Simulation summary

Compound  Symmetry  Case  Method  Remark  Result
amorphous indium gallium oxide with an atomic In:Ga ratio of 1:2  -  O atom (neighbours Ga at 1.87 Å (which has 4 O), In at 2.08 Å (5 O), In at 2.11 Å (5 O)), melt-quench model no. 8, without defects, 1 eV smearing, energy calibration from the experimental ZnO peak position  LAK with a full core hole on r²SCAN geometries  such values missed their lab check; a learned potential made the glass  5th peak energy in O K-XANES (of 5 peaks) 544.0 eV
amorphous indium zinc oxide with an atomic In:Zn ratio of 2:1  -  In atom (with a share of the trapped electrons; neighbours O at 2.06, 2.14, 2.21 and 2.24 Å; nearest metal Zn at 2.73 Å; 5.04 Å from the defect) at interstitial H (charge -1; as a hydroxyl; nearest metals Zn at 2.3 Å, Zn at 2.4 Å, Zn at 2.7 Å, In at 2.7 Å and In at 3.0 Å)  r²SCAN ΔSCF  not checked against measurements; a learned potential made the glass; it may ionize in a larger cell; metals trap two of the electrons, and in HSE06 such forms are almost never as stable as charge +1; without the cell's charged background, about 0.2 eV higher per unit of positive charge  In 3d core-level shift (CLS) from the mean In binding energy in the pristine film -0.99 eV
gas-phase dissociative ionization e⁻ + NbPhF4 → NbPhF3 + F⁺ + 2 e⁻  -  -  ωB97M-V//ωB97X-D3(BJ)  not checked against measurements  thermochemical threshold Eth(0 K) 22.75 eV
amorphous indium zinc oxide with an atomic In:Zn ratio of 1:5  -  O atom (neighbours Zn at 1.93 Å (which has 4 O), Zn at 1.97 Å (4 O), In at 2.08 Å (5 O)), melt-quench model no. 1, without defects, 1 eV smearing, energy calibration from the experimental ZnO peak position  LAK with a full core hole on r²SCAN geometries  such values missed their lab check; a learned potential made the glass  onset energy of the oxygen K-edge NEXAFS spectrum at the 0.25 Mb level 531.15 eV; center of mass of the O K-edge XAS spectrum between 528 and 548 eV 538.34 eV; O K-edge XANES peak energy (peak 1 of 3) 534.5 eV; O K-edge XAS peak position (peak 2 of 3) 539.6 eV; position of the 3rd of 3 oxygen K-edge X-ray absorption peaks 547.2 eV
the gas-phase oxidative addition IrCl(CO)3 + SiH2Cl2 → Ir(SiH2Cl)Cl2(CO)3  -  -  ωB97X-D3(BJ)  -  entropy of activation at 298 K and 1 bar (singlet pathway, from separated reactants) -180.5 J/(mol K); ZPE(TS) − ΣZPE(isolated reactants) for the singlet path 3.1 kJ mol⁻¹
amorphous In-Ga-Zn-O (In:Ga:Zn = 2:3:1)  -  O atom (bonded to 2 Ga and 1 Zn; to 2 Ga and 2 Zn without the defect; 2.23 Å from the defect) at an O vacancy (charge +2; the missing O was bonded to 1 In and 2 Ga; nearest metals Ga at 2.4 Å, In at 2.5 Å, Ga at 3.4 Å, In at 3.4 Å and Ga at 3.4 Å)  LAK on r²SCAN geometries  such values missed their lab check; a learned potential made the glass; includes a lasting rearrangement of the glass; the sign means little, as η is near 1  oxygen-17 quadrupolar coupling C_Q -4.51 MHz
cuprite (Cu2O)  -  Na_Cu-H_i complex, global-minimum configuration found for each charge state  HSEsol  the supercell may bias an open shell's anisotropy; not checked against measurements  lowest (most negative or least positive) strain derivative of the formation energy among defect orientations, (001) biaxial tension, q = 0 -34 meV/%; max. slope of formation energy vs. (001) biaxial tensile strain across orientational variants of the defect, charge 0 9 meV/%; strain derivative of the defect formation energy for uniaxial stress along [110] (tensile strain positive), charge state 0, minimum over defect orientations -20 meV/%; strain derivative of the defect formation energy for uniaxial stress along [110] (tensile strain positive), charge state 0, maximum over defect orientations 18 meV/%
Ru(0001) surface with a monolayer of hydrogen adsorbed at fcc hollow sites  -  C atom (in a molecule with no bond to the surface; bonded to 3 H and C; one of 2 alike) of intact adsorbed AlMe2(OiPr), surface concentration Γ = 0.99 nm⁻²  PBEsol ΔSCF on r²SCAN+rVV10 geometries  not checked against measurements; at best metastable, as a reacted form is lower  core-level C 1s binding-energy shift (relative to C bonded to 3 H and C in gaseous AlMe2(OiPr), after adding the adsorbate-free surface's work function) -1.33 eV
2H-WSe2  P63/mmc  Re on W's site, net spin 0 μB at charge +1 and 1 μB at charge 0  DFT-r2SCAN  such values missed their lab check  ΔE_rel at q = +1, initial geometry q = 0 0.21 eV; Huang–Rhys factor in charge state +1, starting from the geometry of charge state 0 14; effective phonon energy ħΩ in charge state +1, along the +1/0 configuration coordinate 15 meV; effective phonon energy ħΩ in charge state 0, along the +1/0 configuration coordinate 12 meV; emission linewidth at 0 K for hole capture by the 0 charge state 0.14 eV
dangling bond on a Ge atom back-bonded to three Ge atoms, with H added, near the interface between GeO2 and Ge(001)  -  in the germanium, 0.8 Å away from interface 1  DFT-r2SCAN  one site in one model; this method missed its lab check  r(Ge-H) at charge 0 1.527 Å; ωe of the Ge-H stretch, charge state 0 2117 cm-1; anharmonic Ge–H stretching frequency, charge state 0 2045 cm-1; harmonic ω(Ge-D) at charge state 0 1507 cm-1; anharmonically corrected Ge-D stretch wavenumber for charge state 0 1471 cm-1
cleavage of the W–O bond by aqueous HF2⁻ in the WO2(OH)-OWO2OH cluster model of WO3  -  1 more explicit water molecule(s), etchant 1 M, mechanism in which the metal first takes up the new group  ωB97M-V/SMD//B3LYP-D4  this method missed its lab check; includes the metal's uptake of water; the metal may hold too few waters; with so few waters the separated reactants lie too high, so the etchant seems too reactive; forms with a further bridge, which can be much lower, were left out  electronic energy ΔE of the prereaction complex referenced to the free reactants -84.5 kJ mol⁻¹; electronic energy of intermediate I1 (bond retained, non-aqua ligand newly attached to the metal) measured from the separated-reactant limit -134.7 kJ mol⁻¹; electronic energy of the second transition state relative to the separated reactants, W-F forms and H transfer -99.0 kJ mol⁻¹; electronic energy of the second intermediate (bond intact, new non-water ligand on the metal) relative to separated reactants -168.1 kJ mol⁻¹; electronic energy change from the separated reactants to transition state 3 (W-O bond dissociation) -119.8 kJ mol⁻¹; Eel(product complex) − Eel(separated reactants) -141.4 kJ mol⁻¹
ZrHfO4  Pc  F_O-Si_Hf complex, polar orthorhombic phase, Hf and Zr in alternate (001) planes, charge 0, spin 1/2, on the O site with 2 Hf and 1 Zr at a mean 2.11 Å, about C1 symmetry, nucleus: O with 1 Si at 1.72 Å, 2 Zr at 2.28 to 2.30 Å and 1 Hf at 2.34 Å, 1.72 Å from the atom with the most spin  DD-PBE0 on HSE06 geometries  this charge is never the stable one  isotropic ¹⁷O hyperfine constant A_iso -59.2 MHz; anisotropic ¹⁷O hyperfine coupling constant b (A∥ = a + 2b) -7.92 MHz; electric quadrupole interaction constant eQV_zz/h of O-17 -2.93 MHz; Voronoi spin population of the atom 0.053 electrons